Computed values

ThNF in R-3m, +2.25% biaxial strain in the (0001) plane, other dimensions held by DFT (r2SCAN) (remark: without LO-TO splitting) => top zone-centre optical mode 561 1/cm
CuAl2AsS2 in I-4m2 by WC => calculated band-gap energy 0.85 eV
Ga7AlN5As3 in P3m1, biaxially strained by -3% in the (0001) plane by DFT (r2SCAN) => density of electronic states g(E) within roughly 0.4 eV on either side of the Fermi level 0.077 states/eV per atom, E_strained − E_unstrained 23.59 meV per atom, mean in-plane stress σ∥ (positive = tensile) -8.742 GPa
Ni5SiAs in P4/mmm, cell parameters taken from Ni5GaAs by DFT (PBEsol) => calculated band-gap energy 0.00 eV
Ga4AlP3As2 in R3m by DFT-LDA (remark: doubtful: it includes the strain energy of another functional's geometry) => formation energy -0.40 eV per atom
Ti3Cu in Fm-3m, cell parameters taken from Ti3Ir by DFT (PBEsol) => magnetic moment per atom 0.25 μB/atom
CaMnC2O6 in R-3 by G0W0+BSE => lowest direct exciton binding energy 1.449 eV, EX (lowest bright state) 5.944 eV, RI at 589 nm (incl. excitons) 1.644; vs observed: refractive index = 1.741 (single crystal, at 589 nm, in the basal plane)
V4N3 in I4/mmm by DFT (r2SCAN) => average volume per atom 9.4 A^3/atom